Calculated properties

According to scalar-relativistic MP2, an isolated pair of neutral O and La atoms (lowest electronic state found, head-on collision, by centre-of-mass energy) (remark: not checked against measurements) has a r_min at 1 eV of 1.344 angstrom, a r_min at 3 eV of 1.313 angstrom, a r_min at 10 eV of 1.232 angstrom, a r_min at 30 eV of 1.102 angstrom, a r_min at 100 eV of 0.911 angstrom and a r_min at 300 eV of 0.701 angstrom.

At the ωB97M-V/SMD//B3LYP-D4 level, the aqueous cleavage of the Si-H bond of Si(SiH3)3-H (a cluster model of silicon) by HF with HCl (microsolvated by 3 additional H2O, c(preassociated etchant) = 1 mol/L, direct path without an adduct) (remark: this method missed its lab check) shows an electronic energy change on forming the reactant complex from the isolated reactants of -23.0 kJ mol⁻¹, an electronic energy of the transition state relative to the separated reactants (Si-F forms, Si-H breaks and 2 H transfers) of 55.3 kJ/mol and an Eel(product complex) − Eel(separated reactants) of -84.3 kJ mol⁻¹.

According to RPBE//rev-vdW-DF2, cyclo[C(CH2)CHCHCHCH]* → cyclo[C(CH2)CCHCHCH]* + H* on the Sc/Si-terminated ScSi(010) surface (axes c < a < b) has an activation energy from the adsorbed reactant of 1.77 eV and a transition-state energy relative to the gas-phase reactant of -0.27 eV.

According to DFT (r2SCAN), an oxygen divacancy (V_O–V_O) in beta-gallium sesquioxide (C2/m, No. 12) (O sites with 3 Ga ligands, mean bond length 1.91 Å, and 3 Ga ligands, mean bond length 1.87 Å, net spin moment 1 μB when the charge is +3 and 0 μB when it is +2, metastable geometry at charge +3) (remark: one charge is never the lowest (negative U); the pair isn't bound at some charges; one charge would lose its carrier to a band; such values missed their lab check) has an effective harmonic phonon energy of the q = +3 potential energy curve in the +3/+2 configuration coordinate diagram of 19 meV, a Franck–Condon shift dFC in charge state +2, from the geometry of charge state +3 of 1.39 eV, a SHR in charge state +2, from the geometry of charge state +3 of 47, an effective harmonic phonon energy of the q = +2 potential energy curve in the +3/+2 configuration coordinate diagram of 25 meV and a 0 K emission peak width (FWHM) for capture of a CBM electron by the +3 charge state of 0.51 eV.